{"formula": "MgZnSiAl2", "sg": "I4mm, tetragonal", "xc": "HSE06 hybrid DFT", "remark": "doubtful: it includes the strain energy of another functional's geometry", "formation energy per atom [eV/atom]": 0.02}
{"formula": "CdGaSbSe", "sg": "R3m, rhombohedral", "xc": "vdW-DF2", "softest optical mode frequency at q = 0 (negative if unstable) [cm^-1]": 37.11}
{"formula": "Si2CN4", "sg": "Aea2, orthorhombic", "case": "-1% axial strain in the [010] direction", "xc": "r2SCAN meta-GGA", "conduction-band effective mass [mₑ]": 1.02}
{"formula": "Ru2NiAl2", "sg": "I4mm", "case": "+2.4% uniaxial strain along [001]", "xc": "r2SCAN meta-GGA", "length of lattice vector a [Å]": 2.930, "lattice parameter c [Å]": 14.99, "volumetric mass density [g/cm^3]": 8.124, "average distance from each atom to its closest neighbor [Å]": 2.539, "shortest bond length from Ni to its first coordination sphere [Å]": 2.496, "longest center-to-vertex distance in the Ni coordination polyhedron [Å]": 3.105}